| formula | space group | method | elastic constant C11 [GPa] | elastic constant C12 [GPa] | elastic constant C13 [GPa] | elastic constant C22 [GPa] | elastic constant C23 [GPa] | elastic constant C33 [GPa] |
|---|---|---|---|---|---|---|---|---|
| orthorhombic LaCo2GaN (lanthanum cobalt gallium nitride) | Cmcm | r²SCAN | 202 | 74.4 | 110 | 209 | 59.5 | 191 |